Computed values

Crystal  Case  Theory  Remark  H − H(separated reactants) at 298 K [kJ mol⁻¹]
reactant complex of the gas-phase abstraction Ir(acac)(cod) + OH → Ir(cyclo[CH2CH2CHCHCH2CHCHCH])(acac) + H2O  doublet; acac: acetylacetonate, cod: 1,5-cyclooctadiene  PBE0-D3(BJ)//ωB97X-D3(BJ)  not checked against measurements  -135.1
intermediate of the gas-phase protolysis Pt(MeCp)(CH3)3 + HCOOH → Pt(HCOO)(MeCp)(CH3)2 + CH4  spin multiplicity 1, reacting bonds limited to the existing Pt-C and the new H-C  PW6B95-D3(BJ)//ωB97X-D3(BJ)  not checked against measurements  133.0
reactant complex of the gas-phase ligand exchange MoH2Cp2 + AlCl3 → MoH2CpCl + AlCpCl2  calculated as a singlet  r2SCAN-D4//ωB97X-D3(BJ)  not checked against measurements  -134.4
reactant complex of the gas-phase reaction Si(CH3)3(N(CH3)2) + B(OH)(OSiH3)2 → Si(CH3)3(OB(OSiH3)2) + HN(CH3)2  singlet; second reactant: a molecular model of boron's hydroxyl; surface modeled: silica  ωB97M-V//ωB97X-D3(BJ)  not checked against measurements  -41.3
initial complex of RhCl(PF3)2 with AlH(CH3)2 on the gas-phase ligand-exchange pathway to RhH(PF3)2 + Al(CH3)2Cl  calculated as a singlet  r2SCAN-D4//ωB97X-D3(BJ)  not checked against measurements  -163.0
reactant-side complex (gas-phase ligand exchange, HfF4 + SiH3N(CH3)2 → Hf(N(CH3)2)F3 + SiH3F)  calculated as a singlet  ωB97M-V//ωB97X-D3(BJ)  not checked against measurements  -94.4
an intermediate of the gas-phase ligand exchange InCl3 + AlH(CH3)2 → InHCl2 + Al(CH3)2Cl  singlet, with both the old and the new bonds  PBE0-D3(BJ)//ωB97X-D3(BJ)  not checked against measurements  -153.3
the product complex of the gas-phase ligand exchange GaF3 + Al(CH3)2Cl → GaClF2 + Al(CH3)2F  singlet  r2SCAN-D4//ωB97X-D3(BJ)  not checked against measurements  -242.6